First-principles data

Compound, Symmetry, Case, Theory, Remark, CBM effective mass [m₀]
Cs2Pb2Cl3Br3, Pmmm, "ε_[010] = +1.6%, uniaxial", PBEsol, -, 0.20
NbW2ReS8, Pmm2, "ε_[001] = +1.6%, uniaxial", rev-vdW-DF2, doubtful, 0.67
4H-GeC, P63mc, -, SCAN, -, 0.32
ordered Sn0.5Si0.5O2, C2, "(010) biaxial strain, ε = +2.4%", mBJ, -, 0.89